Relaxed structures from a DFT study of a Si vacancy near the interface of Al2O3 on Si(001)

They can include metastable forms and reference structures, such as a clean host or a free molecule. Learned potentials proposed many of the starting structures, and made any amorphous part.

A periodic cell (Al54H4O93Si103, charge -4), relaxed in HSE06:
254
Lattice="10.8885 0 0 0 10.8885 0 0.0498 0.3116 31.9149" pbc="T T T"
O 4.008 7.006 0.115
Si 6.036 10.419 0.514
Si 8.459 2.601 0.583
Si 0.191 5.281 0.607
Si 5.206 5.983 0.624
Si 10.733 0.43 0.733
Si 2.636 3.261 0.677
Si 7.672 8.672 0.736
Si 3.02 8.14 0.758
Si 6.891 1.369 1.841
Si 1.366 6.912 1.91
Si 9.503 9.644 1.891
Si 1.446 1.627 1.962
Si 9.479 4.272 1.951
Si 4.173 4.369 2.02
Si 6.943 6.797 2.005
Si 4.295 9.672 1.956
Si 2.872 0.191 3.202
Si 5.666 2.949 3.216
Si 8.233 0.14 3.331
Si 10.891 2.927 3.273
Si 5.568 8.238 3.295
Si 10.822 8.209 3.267
Si 2.742 5.637 3.363
Si 7.232 4.594 4.234
Si 9.307 6.68 4.395
Si 4.231 1.581 4.539
Si 1.4 9.67 4.481
Si 9.578 1.549 4.653
Si 1.373 4.253 4.666
Si 4.156 6.978 4.675
Si 6.897 9.616 4.668
Si 8.162 3.004 5.846
Si 5.624 5.54 5.822
Si 0.088 0.142 5.912
Si 5.529 0.176 5.942
Si 2.815 2.879 5.931
Si 10.868 5.674 5.911
Si 8.308 8.229 5.923
Si 2.756 8.364 5.936
Si 4.207 4.267 7.236
Si 1.443 1.504 7.29
Si 6.91 1.567 7.273
Si 9.582 4.243 7.279
Si 6.87 6.939 7.277
Si 1.41 6.968 7.286
Si 4.142 9.7 7.297
Si 9.608 9.668 7.271
Si 8.263 0.168 8.629
Si 0.059 2.876 8.639
Si 5.514 2.9 8.633
Si 2.826 5.605 8.611
Si 5.515 8.314 8.64
Si 2.785 0.15 8.673
Si 8.235 5.598 8.655
Si 0.074 8.34 8.656
Si 4.157 1.53 9.99
Si 9.6 1.514 10.044
Si 1.444 4.246 9.974
Si 6.878 4.24 10.023
Si 4.166 6.946 10.024
Si 9.592 6.988 10.005
Si 6.903 9.683 9.988
Si 1.419 9.68 10.052
Si 5.556 0.187 11.321
Si 2.773 2.862 11.347
Si 0.076 5.622 11.323
Si 0.055 0.147 11.437
Si 8.204 2.868 11.402
Si 5.565 5.617 11.406
Si 2.789 8.296 11.383
Si 8.236 8.322 11.397
Si 4.216 9.694 12.637
Si 4.189 4.184 12.668
Si 9.571 4.3 12.673
Si 1.431 1.527 12.78
Si 6.857 1.491 12.806
Si 1.408 6.934 12.75
Si 6.936 6.964 12.825
Si 9.546 9.684 12.817
Si 10.864 2.943 14.032
Si 2.845 5.521 13.986
Si 2.888 10.998 14.031
Si 5.478 2.864 14.146
Si 10.902 8.275 14.134
Si 5.554 8.42 14.074
Si 8.173 0.154 14.247
Si 8.307 5.573 14.204
Si 4.181 6.967 15.247
Si 1.459 4.192 15.346
Si 1.474 9.666 15.332
Si 4.121 1.478 15.548
Si 9.517 1.658 15.508
Si 6.87 4.19 15.52
Si 9.622 6.947 15.667
Si 6.79 9.689 15.694
Si 0.498 0.603 16.369
Si 2.169 2.285 16.55
Si 5.731 5.901 16.622
Si 2.694 8.127 16.597
Si 0.537 5.804 16.741
Si 7.971 2.716 17.044
Si 7.995 8.107 17.011
Si 5.61 0.43 17.081
O 1.592 7.011 17.141
O 6.875 6.916 17.275
O 6.977 1.375 17.525
H 0.2 0.308 17.805
H 4.965 5.348 17.758
O 3.577 8.703 17.811
O 2.156 2.351 18.225
O 0.447 5.047 18.202
O 8.52 8.745 18.399
O 8.295 3.324 18.487
O 5.2 0.372 18.731
Al 1.035 3.608 19.244
Al 1.593 0.835 19.273
O 1.464 10.014 19.32
Al 7.009 0.868 19.417
Al 3.714 8.241 19.461
O 8.764 0.579 19.628
O 2.463 4.64 19.646
O 5.412 7.579 19.624
O 0.327 2.028 19.694
Al 1.131 6.022 19.766
O 5.353 4.683 19.857
O 7.893 5.576 19.895
Al 8.623 9.599 19.949
O 2.224 7.451 20.009
Al 6.226 6.114 20.071
O 10.668 7.177 20.128
Al 7.654 3.736 20.165
O 6.575 2.282 20.329
O 6.891 10.127 20.316
Al 0.832 8.758 20.385
Al 4.433 11.083 20.413
O 2.882 1.035 20.501
Al 9.822 1.561 20.648
Al 3.863 4.394 20.628
O 0.217 4.653 20.563
Al 9.104 6.589 20.748
O 4.276 9.386 20.69
O 10.141 9.587 20.825
Al 6.013 8.678 20.988
O 8.059 8.067 21.116
O 9.063 3.088 21.182
O 4.108 2.989 21.659
O 6.085 6.591 21.806
O 5.233 0.705 21.918
O 10.595 0.888 22.057
Al 2.76 1.874 22.07
Al 5.837 2.482 22.1
O 6.93 4.029 22.08
O 3.39 5.46 22.053
O 1.33 9.158 22.143
Al 10.457 4.382 22.168
O 9.083 5.634 22.263
O 1.5 3.114 22.371
Al 10.581 9.991 22.546
Al 4.641 6.438 22.783
O 6.208 9.11 22.755
O 7.355 1.645 22.92
Al 8.176 8.41 22.94
Al 6.662 10.903 22.908
Al 8.319 3.093 23.004
Al 2.175 4.6 23.042
Al 7.209 5.531 23.143
O 0.719 5.564 23.079
O 3.954 7.941 23.244
O 9.966 8.242 23.22
O 8.375 10.206 23.173
O 2.106 0.854 23.326
Al 2.389 8.722 23.436
O 10.061 3.116 23.459
Al 0.402 1.736 23.553
O 5.314 2.739 23.99
O 5.481 5.531 23.995
Al 10.883 6.932 23.995
O 7.608 7.1 23.985
Al 4.931 9.168 24.288
O 10.703 10.785 24.263
O 7.956 4.312 24.357
O 3.009 4.051 24.46
O 5.727 10.805 24.495
O 1.448 7.794 24.609
O 3.177 9.741 24.683
Al 4.754 4.198 24.785
Al 9.065 10.513 24.823
Al 2.122 0.385 25.126
Al 5.084 1.413 25.096
O 1.028 2.008 25.311
O 10.23 6.076 25.38
O 3.443 1.487 25.599
O 5.576 8.215 25.646
O 8.329 9.091 25.564
Al 8.848 5.023 25.675
Al 7.286 7.644 25.676
Al 2.308 3.098 25.9
O 8.418 0.681 26.073
Al 1.934 8.365 26.274
O 4.546 4.471 26.539
O 1.812 4.885 26.492
O 7.702 6.083 26.498
O 1.453 10.14 26.52
O 5.863 2.094 26.55
O 9.879 4.202 26.909
O 3.371 7.368 26.9
Al 0.296 5.64 26.966
O 0.669 7.451 27.145
Al 7.333 1.436 27.185
Al 3.268 5.599 27.22
Al 8.069 9.79 27.245
Al 5.089 8.091 27.46
O 2.929 2.868 27.595
O 7.172 8.283 27.585
Al 4.766 2.949 27.71
O 9.771 9.74 27.665
Al 0.47 10.672 27.993
Al 9.723 2.925 28.101
O 7.986 2.656 28.222
Al 7.551 6.619 28.231
O 6.989 10.917 28.153
Al 10.471 8.219 28.294
O 5.636 6.597 28.387
O 4.665 9.474 28.357
O 10.589 1.41 28.481
O 9.316 7.025 28.69
O 0.527 5.393 28.794
O 4.531 1.466 28.858
Al 2.789 1.772 28.942
O 5.631 3.862 28.983
O 3.262 5.281 29.043
O 2.008 11.146 28.963
Al 5.426 10.797 29.142
O 7.984 5.225 29.293
O 0.582 9.222 29.258
Al 4.992 5.44 29.545
Al 7.289 3.657 29.587
O 10.004 3.562 29.723
Al 9.775 5.484 29.677
Al 1.748 4.611 29.807
O 1.662 2.803 29.883
Al 10.903 2.064 30.248
Al 1.573 10.112 30.332
O 5.732 10.872 30.84
O 0.566 0.47 31.105
O 5.609 5.569 31.116
O 7.624 3.163 31.165
O 10.392 6.1 31.171
H 8.162 8.663 31.247
O 2.505 9.286 31.414
H 3.502 2.92 31.523
O 1.681 4.704 31.656
O 9.811 1.91 31.837

A periodic cell (Al108H8O186Si207, charge +2), relaxed in HSE06:
509
Lattice="10.8885 10.8885 0 -10.8885 10.8885 0 0.0498 0.3116 31.9149" pbc="T T T"
O 3.776 7.068 0.01
O 1.409 4.239 0.103
O -6.929 7.066 0.127
O -1.226 12.688 0.138
Si 4.919 5.98 0.436
O 1.075 15.042 0.391
Si -2.536 2.587 0.54
Si 0.188 5.284 0.544
Si -5.836 5.909 0.535
Si -4.924 10.362 0.486
Si 5.97 10.424 0.49
Si 7.866 8.875 0.563
Si -0.169 0.508 0.676
Si 2.549 3.203 0.703
Si -7.917 8.222 0.726
Si 2.883 8.254 0.723
Si -3.179 8.731 0.657
Si -0.291 11.414 0.717
Si -2.636 13.497 0.651
Si 2.364 14.095 0.84
Si -0.065 16.192 0.76
Si 6.456 7.423 1.59
Si -4.132 6.955 1.849
Si 1.299 6.952 1.849
Si -4.094 12.153 1.847
Si 6.855 12.236 1.849
Si -1.365 4.165 1.897
Si -1.436 9.709 1.885
Si 9.527 9.778 1.922
Si 1.318 17.824 1.85
Si 1.44 1.577 1.987
Si 4.111 4.367 1.967
Si -6.616 9.63 2.002
Si 4.257 9.633 1.975
Si 4.034 15.231 1.983
Si 1.333 12.419 2.066
Si -1.734 15.099 2.292
Si -5.347 13.731 3.11
Si -2.723 5.589 3.179
Si -0.019 8.324 3.201
Si -8.023 11.058 3.228
Si 5.464 13.727 3.151
Si 0.057 19.25 3.181
Si 0.002 2.879 3.332
Si 2.699 5.667 3.301
Si 2.804 11.021 3.27
Si 2.675 16.548 3.348
Si -5.367 8.254 3.39
Si -2.711 11.014 3.37
Si 8.206 11.073 3.365
Si -0.099 13.756 3.417
Si 5.511 8.34 3.481
Si -3.726 15.042 4.284
Si -4.061 4.207 4.546
Si 1.388 4.258 4.649
Si -1.363 6.952 4.578
Si 1.428 9.615 4.573
Si -9.435 9.713 4.596
Si 4.138 12.412 4.607
Si -6.708 12.452 4.599
Si -1.316 1.533 4.704
Si 4.131 6.907 4.682
Si -6.797 6.952 4.694
Si -4.022 9.625 4.72
Si 6.902 9.711 4.741
Si -1.315 12.307 4.747
Si 1.372 15.113 4.667
Si -1.123 18.037 4.793
Si -5.201 16.412 5.789
Si 0.087 0.157 5.977
Si -2.708 2.907 5.993
Si 2.795 2.89 5.958
Si -5.408 5.551 5.964
Si 0.021 5.622 5.975
Si -8.127 8.345 6.005
Si -2.657 8.273 6.035
Si 2.778 8.3 6
Si 0.104 10.954 6.001
Si -5.394 11.055 5.988
Si 5.481 11.073 6.024
Si 2.763 13.744 5.988
Si -2.658 13.753 5.971
Si 0.057 16.463 6.042
Si 8.217 8.319 6.066
Si -6.641 15.119 7.232
Si 1.44 1.523 7.34
Si -1.325 4.254 7.343
Si -4.048 6.911 7.347
Si 1.414 6.948 7.349
Si -4.032 12.41 7.349
Si 1.419 12.364 7.349
Si 4.131 15.102 7.335
Si -4.026 17.78 7.333
Si -1.272 9.634 7.36
Si -6.762 9.7 7.357
Si 4.123 9.674 7.353
Si 6.853 12.425 7.373
Si -1.333 15.111 7.37
Si 1.425 17.883 7.384
Si -1.236 20.586 7.367
Si 2.852 5.579 8.627
Si 0.047 2.872 8.684
Si -2.673 5.59 8.724
Si -5.396 8.308 8.693
Si 0.075 8.305 8.729
Si 5.497 8.291 8.681
Si -8.125 11.037 8.718
Si -2.633 11.033 8.683
Si 2.768 11.018 8.726
Si 8.238 11.045 8.701
Si 0.048 13.734 8.703
Si -5.391 13.774 8.689
Si 5.479 13.776 8.721
Si -2.666 16.472 8.732
Si 2.792 16.467 8.701
Si 0.062 19.217 8.742
Si 1.456 4.229 9.995
Si -4.003 9.668 10.033
Si 6.885 9.652 10.033
Si -6.751 12.405 10.034
Si 4.132 12.39 10.048
Si 1.414 15.11 10.039
Si -1.294 1.511 10.087
Si -4.03 4.23 10.075
Si -6.742 6.946 10.073
Si 4.153 6.93 10.059
Si -1.307 6.97 10.06
Si -9.476 9.686 10.108
Si 1.408 9.666 10.102
Si -1.307 12.385 10.094
Si -4.032 15.111 10.073
Si -1.313 17.865 10.068
Si 0.085 5.604 11.349
Si -2.699 2.857 11.439
Si -5.342 5.612 11.447
Si -8.114 8.293 11.429
Si -2.66 8.321 11.439
Si 2.78 8.283 11.419
Si 8.223 8.318 11.45
Si -5.349 11.065 11.358
Si 5.539 11.053 11.363
Si -8.127 13.737 11.385
Si -2.699 13.742 11.442
Si 2.757 13.73 11.396
Si -5.341 16.497 11.444
Si 0.06 16.496 11.377
Si 0.04 0.143 11.483
Si 0.043 11.022 11.481
Si -1.316 4.286 12.687
Si -6.687 9.687 12.669
Si 4.2 9.676 12.669
Si -6.715 15.065 12.693
Si 4.173 15.066 12.694
Si -1.337 15.176 12.706
Si 1.399 6.926 12.777
Si -9.469 12.41 12.811
Si -4.048 12.371 12.834
Si 1.414 12.403 12.815
Si 6.845 12.367 12.83
Si 1.394 17.819 12.786
Si -3.972 6.967 12.85
Si -1.355 9.681 12.852
Si 9.533 9.683 12.854
Si -3.976 17.848 12.857
Si 2.835 5.514 14.01
Si 2.834 16.404 14.013
Si -0.036 2.939 14.057
Si -5.349 8.42 14.104
Si 5.538 8.416 14.107
Si -8.014 10.991 14.057
Si 2.875 10.987 14.056
Si -0.04 13.827 14.059
Si -2.585 5.568 14.209
Si 0.003 8.27 14.157
Si -5.427 13.753 14.166
Si 5.464 13.751 14.162
Si -2.597 16.456 14.226
Si 0 19.161 14.165
Si -2.728 11.035 14.273
Si 8.161 11.035 14.275
Si -6.721 6.963 15.261
Si 4.164 6.962 15.262
Si 1.451 4.187 15.36
Si -9.431 9.665 15.352
Si 1.456 9.664 15.351
Si 1.448 15.075 15.361
Si -1.381 1.653 15.516
Si 4.109 12.366 15.549
Si -1.384 12.542 15.518
Si -4.04 15.083 15.525
Si 6.861 15.083 15.512
Si -6.779 12.367 15.552
Si -1.277 6.941 15.673
Si -4.111 9.688 15.71
Si 6.778 9.687 15.71
Si -1.28 17.83 15.68
Si -10.413 11.485 16.393
Si 0.474 11.483 16.391
Si -5.169 5.897 16.634
Si 5.71 5.899 16.643
Si 2.682 8.13 16.613
Si -8.727 13.17 16.562
Si 2.16 13.169 16.559
Si 2.684 19.017 16.613
Si 0.526 5.801 16.756
Si 0.525 16.69 16.759
Si -2.901 8.106 17.019
Si -2.927 13.614 17.043
Si 7.965 13.616 17.039
Si -2.905 18.994 17.023
O 1.576 7.015 17.137
Si -5.285 11.325 17.087
Si 5.605 11.327 17.084
O 1.577 17.903 17.137
O -4.021 6.913 17.266
O -4.027 17.803 17.27
O -3.915 12.273 17.5
O 6.975 12.275 17.495
H 4.939 5.337 17.767
O -7.298 8.712 17.797
O 3.591 8.712 17.795
H -10.728 11.186 17.818
H 0.161 11.186 17.817
H 4.954 16.213 17.756
O 2.179 2.355 18.22
O 0.438 5.044 18.204
O 2.175 13.243 18.219
O 0.437 15.933 18.208
O -2.36 8.759 18.383
O 8.524 8.758 18.388
O -2.601 3.348 18.467
O -2.603 14.237 18.469
O -5.688 11.27 18.717
O 5.202 11.273 18.714
Al 1.061 3.627 19.248
Al 1.063 14.514 19.25
O -9.405 10.032 19.288
O 1.485 10.032 19.286
Al -9.278 11.74 19.285
Al 1.609 11.74 19.285
Al -3.86 11.78 19.405
Al 7.029 11.781 19.402
Al -7.16 8.265 19.456
Al 3.725 8.266 19.455
O 2.496 4.667 19.606
O -5.461 7.608 19.613
O 5.424 7.607 19.617
O -2.104 11.499 19.601
O 8.785 11.497 19.599
O 2.498 15.556 19.603
O 0.345 2.05 19.682
O 0.346 12.938 19.689
Al 1.156 6.045 19.758
O -5.482 15.589 19.831
O 5.402 15.591 19.83
Al 1.159 16.932 19.76
O -2.975 5.61 19.861
Al -2.241 9.636 19.926
Al 8.645 9.637 19.928
O -2.976 16.501 19.86
O 2.241 7.474 19.997
O 2.242 18.362 19.998
Al -3.253 3.775 20.142
Al -4.636 6.15 20.053
O -0.202 7.201 20.097
Al -3.256 14.665 20.142
Al -4.637 17.039 20.055
O -0.201 18.087 20.098
O -3.979 10.167 20.301
O 6.907 10.171 20.303
O -4.308 13.187 20.31
O 6.582 13.187 20.309
Al 0.85 8.779 20.355
Al -6.441 11.103 20.404
Al 4.446 11.106 20.399
Al 0.851 19.666 20.356
O -7.987 11.945 20.494
O 2.901 11.947 20.492
Al -1.057 1.599 20.625
Al 3.9 4.424 20.586
O 0.274 4.672 20.574
Al -1.059 12.489 20.63
Al 3.898 15.314 20.588
O 0.283 15.558 20.581
Al -1.773 6.631 20.702
O -6.6 9.409 20.683
O 4.286 9.413 20.679
Al -1.777 17.525 20.698
O -0.725 9.625 20.809
O -0.726 20.507 20.81
Al -4.863 8.723 20.959
Al 6.021 8.727 20.958
O -2.817 8.107 21.078
O -2.82 18.998 21.079
O -1.823 3.127 21.158
O -1.823 14.021 21.157
O -6.755 13.918 21.635
O 4.135 13.919 21.632
O -4.776 6.603 21.798
O 6.114 6.601 21.801
O -5.654 11.619 21.915
O 5.226 11.623 21.913
O -0.282 0.923 22.04
O 3.409 5.491 22.018
O 3.406 16.375 22.025
Al -0.457 4.436 22.142
O 1.369 9.194 22.114
O -0.288 11.815 22.051
Al -8.075 12.788 22.052
Al 2.824 12.781 22.055
Al -5.034 13.386 22.06
Al 5.852 13.389 22.058
O -3.957 14.941 22.056
O 6.93 14.94 22.054
Al -0.464 15.337 22.141
O 1.37 20.08 22.117
O -1.806 5.69 22.23
O -1.81 16.587 22.228
O 1.534 3.11 22.387
O 1.547 13.993 22.404
Al -0.248 10.028 22.52
Al -0.245 20.917 22.517
O -4.671 9.137 22.728
O 6.208 9.137 22.727
Al 4.657 6.464 22.758
Al 4.657 17.352 22.758
Al -2.688 8.443 22.881
Al 8.199 8.443 22.881
Al -4.22 10.93 22.907
Al 6.658 10.931 22.906
O -3.524 12.559 22.91
O 7.353 12.56 22.916
Al -2.565 3.118 22.965
Al 2.171 4.641 22.982
Al -2.563 14.008 22.965
Al 2.167 15.532 22.993
Al -3.666 5.573 23.095
O 0.716 5.599 23.056
Al -3.667 16.464 23.096
O 0.713 16.493 23.058
O -0.901 8.299 23.179
O -0.901 19.192 23.188
O -6.907 7.962 23.258
O 3.978 7.963 23.256
O -2.541 10.213 23.259
O 8.335 10.213 23.259
O -8.724 11.767 23.314
O 2.167 11.759 23.314
O -0.819 3.164 23.433
Al -8.466 8.755 23.412
Al 2.416 8.751 23.409
O -0.816 14.064 23.43
Al 0.428 1.804 23.496
Al 0.436 12.707 23.488
Al 0.008 6.988 23.94
Al 0.011 17.88 23.949
O -3.235 7.148 23.955
O -5.599 13.621 23.968
O 5.271 13.627 23.971
O -5.402 16.459 23.996
O 5.486 16.458 23.995
O -3.234 18.038 23.958
O -0.145 21.702 24.243
O -2.928 4.352 24.304
Al -5.912 9.176 24.268
Al 4.971 9.174 24.267
O -0.13 10.799 24.253
O -2.925 15.244 24.307
O 2.981 4.155 24.455
O -5.16 10.823 24.491
O 5.711 10.824 24.486
O 2.964 15.067 24.485
O 1.457 7.828 24.578
O 1.462 18.721 24.584
O 3.177 9.734 24.733
O -7.693 9.751 24.713
Al -6.136 15.092 24.706
Al 4.745 15.1 24.713
Al -1.751 10.471 24.84
Al 9.131 10.47 24.833
Al -8.747 11.317 25.064
Al 2.117 11.312 25.065
Al -5.809 12.307 25.078
Al 5.063 12.309 25.077
O 1.042 2.043 25.285
O 1.032 12.938 25.28
O -0.625 6.159 25.362
O -0.613 17.041 25.372
Al -2.017 5.074 25.584
Al -3.495 7.682 25.637
Al 7.399 7.687 25.641
O -5.183 8.293 25.644
O 5.711 8.299 25.639
Al -2.012 15.966 25.587
O -2.334 9.038 25.706
O 8.566 9.037 25.707
O -7.443 12.447 25.662
O 3.43 12.441 25.657
Al 2.333 3.122 25.834
Al 2.331 13.997 25.843
Al 2.003 8.451 26.189
O -2.347 11.478 26.197
O 8.537 11.469 26.195
Al 1.989 19.325 26.203
O -3.16 6.11 26.443
O -9.45 10.22 26.436
O -3.143 17.009 26.448
O 1.442 10.234 26.46
O -6.377 15.232 26.484
O 4.515 15.241 26.491
O 1.842 4.871 26.637
O -5.019 12.891 26.565
O 5.855 12.884 26.568
O 3.47 7.436 26.74
O 1.831 15.755 26.711
O -1.026 4.237 26.811
O -1.035 15.138 26.836
O 3.459 18.323 26.752
Al 0.268 5.767 26.925
Al 3.412 5.705 27.038
Al 0.248 16.655 26.959
Al 3.429 16.597 27.069
O 0.805 7.536 27.197
Al -3.544 12.248 27.188
Al 7.342 12.252 27.178
O 0.781 18.422 27.212
Al -5.695 8.116 27.414
Al 5.187 8.119 27.402
Al -2.665 9.757 27.355
Al 8.227 9.764 27.353
O -3.651 8.296 27.679
O 7.241 8.304 27.677
Al -10.482 10.872 27.726
Al 0.399 10.89 27.739
O -8.116 13.747 27.695
Al -6.15 13.75 27.681
O 2.788 13.747 27.692
Al 4.74 13.759 27.686
Al -1.229 2.991 27.981
O -0.954 9.748 27.955
Al -1.256 13.893 28.005
O -0.953 20.63 27.966
O 5.657 6.546 28.233
Al -3.272 6.6 28.164
O -3.844 10.88 28.227
O 7.048 10.892 28.232
O -2.952 13.523 28.205
O 7.954 13.539 28.162
Al -3.278 17.493 28.17
O -0.268 1.539 28.312
O -5.237 6.542 28.258
O -0.272 12.454 28.309
O -6.217 9.416 28.384
O 4.677 9.42 28.381
O -1.457 6.914 28.546
Al -0.248 8.159 28.489
Al -0.265 19.042 28.511
O -1.487 17.818 28.622
Al 1.901 4.211 28.723
O 0.493 5.246 28.688
Al 1.887 15.132 28.695
O 0.463 16.163 28.749
O 3.323 5.277 28.81
O -6.453 12.237 28.791
O 4.436 12.247 28.813
O 3.328 16.169 28.837
O -9.104 10.952 28.939
Al -8.18 12.436 28.934
Al 2.708 12.463 28.948
O 1.757 11 28.98
O -5.287 14.657 28.975
O 5.612 14.668 28.964
Al -5.442 10.741 29.116
Al 5.446 10.749 29.108
O -2.928 5.235 29.289
O -2.953 16.113 29.285
Al 4.999 5.399 29.367
Al 5.003 16.288 29.415
Al 7.299 14.531 29.522
Al -1.081 5.425 29.614
Al -3.605 14.525 29.566
O -1.005 3.514 29.675
O -1.036 14.404 29.705
Al -1.122 16.315 29.686
O 1.652 2.737 29.83
O 1.646 13.672 29.817
O 0.517 8.65 29.909
O 0.514 19.496 29.933
Al -0.011 2.104 30.129
Al -0.001 13.029 30.122
Al -9.508 9.962 30.379
Al 1.304 10.03 30.416
O -5.206 10.881 30.842
O 5.689 10.869 30.846
O -10.483 11.373 31.036
O -5.42 16.521 30.995
O 5.495 16.452 31.043
H 8.276 8.776 31.098
O 0.298 11.446 31.053
O -0.623 6.003 31.182
H -2.694 8.659 31.199
O 7.521 14.05 31.153
O -3.396 14.152 31.233
O -0.834 16.805 31.341
O -8.334 9.611 31.548
H -7.51 13.771 31.524
O 2.452 9.721 31.628
H 3.116 13.858 31.572
O -1.111 2.014 31.907
